crystal & symmetry & case & functional & result \\
\hline
Rb$_2$Cd$_3$SnP$_4$(02$\bar{2}$1) slab & P$\bar{3}$m1 & - & HSE06, as a correction to r²SCAN+rVV10 & ionisation energy by HSE06 at the most stable face 3.75 eV; electron affinity by HSE06 2.77 eV \\
Lu$_{17}$MnAl$_6$O$_{36}$ & P1 & - & r²SCAN & shear modulus 78 GPa; Young's modulus 202 GPa \\
Ba$_3$Ru$_2$O$_9$ & R$\bar{3}$m & - & r²SCAN+U & formation energy -1.9 eV/atom \\
Y$_2$In(100) slab & P6$_3$/mmc & - & r²SCAN & work function 3.4 eV \\
BaAl$_5$(21$\bar{3}$0) slab & P6/mmm & - & r²SCAN+rVV10 & work function 3.4 eV \\
VBO$_4$ & I$\bar{4}$ & - & HSE06 & calculated band gap 4.5 eV \\
Hf5BN4 & I4/m & compare: mixture & PBEsol & volume in PBEsol 11.82 Å³ per atom; formation energy in PBEsol -1.678 eV per atom \\
Ti$_2$NbPd(001) slab & P4/mmm & - & RPBE & adsorption energy of H by RPBE -0.67 eV; adsorption energy of N by RPBE -2.81 eV; adsorption energy of H less that of N by RPBE 2.14 eV \\
monoclinic SrAl$_2$Si$_2$O$_8$ & C2/c & - & r²SCAN & volume 14 Å³/atom \\
Mg2GaPN4 & Pmn21 & - & the study of doping limits (r²SCAN, against HSE06's band edges) & n-type doping limit below the conduction-band bottom 1.39 eV; p-type doping limit above the valence-band top 1.31 eV; higher doping limit 1.39 eV \\
CrB-type CaSi & Cmcm & (010) surface & r²SCAN & surface energy 0.6 J/m2 \\
In(SeO$_3$)(OH) & P$\bar{1}$ & - & HSE06 & calculated band gap 5.1 eV \\
sulvanite-type Cu$_3$NbS$_4$ & - & - & HSE06+D3 & calculated band gap 2.6 eV \\
CdCN$_2$ & R$\bar{3}$m & - & the study of doping limits (r²SCAN, against HSE06's band edges) & n-type doping limit below the conduction-band bottom 1.03 eV; p-type doping limit above the valence-band top 0.53 eV \\
NaAsF6 & Fm-3m & - & HSE06 & calculated least direct gap 8.15 eV; calculated band gap with spin-orbit coupling 8.14 eV \\
Ta$_4$Nb$_3$Mo$_2$ & P$\bar{1}$ & - & r²SCAN & calculated band gap 0.0 eV \\
Ti$_5$In$_2$ & P2$_1$/m & - & r²SCAN & density 6.03 g/cm³; energy above competing phases 12 meV/atom; cohesive energy 4.23 eV/atom; states at Fermi level 0.50 per eV per atom \\
palmierite-type Ba3Nb2O8 & R-3m & - & HSE06 & calculated least direct gap 6.28 eV \\
TlZnF$_3$ & Pm$\bar{3}$m & - & HSE06 & calculated least direct gap 5.24 eV; calculated band gap with spin-orbit coupling 4.93 eV; density 7.54 g/cm³; energy above competing phases 2 meV/atom \\
NbW4 & C2/m & - & r²SCAN & volume 16 Å³/atom \\
HgCdSe$_2$(110) slab & I$\bar{4}$2d & - & HSE06, as a correction to r²SCAN+rVV10 & ionisation energy by HSE06 5.99 eV; electron affinity by HSE06 5.32 eV \\
Y$_2$PtGe(11$\bar{2}$) slab & P2$_1$/m & - & r²SCAN & surface energy 1.1 J/m2 \\
HfNF & R$\bar{3}$m & - & HSE06 & volume 15 Å³/atom \\
Sc$_2$InN(10$\bar{1}$2) slab & P6$_3$/mmc & - & PBEsol & surface energy 1.5 J/m2 \\
L21 Ru$_2$VGe(110) slab & - & - & r²SCAN & work function 4.5 eV \\
Bi2O2Te & I4/mmm & - & r²SCANh & calculated least direct gap 1.87 eV; density 9.52 g/cm³; energy above competing phases 1 meV/atom \\
chalcopyrite BeGeP$_2$ & - & - & DD-RSH-CAM with spin-orbit coupling & calculated band gap 1.6 eV \\
NaBa$_{15}$Cu$_8$O$_{24}$ & C2 & - & r²SCAN+U & bulk modulus 85 GPa \\
La3BiO2 & I4/mmm & (105) surface & r²SCAN & work function 2.7 eV \\
MgP$_2$O$_6$ & C2/c & - & HSE06 & net magnetic moment 0.0 μB/atom \\
FeCo$_{14}$Ga & Cmmm & - & r²SCAN & net magnetic moment 1.8 μB/atom \\
BaScO$_3$ & Pm$\bar{3}$m & - & r²SCAN+rVV10 & shear modulus 52 GPa; Young's modulus 137 GPa \\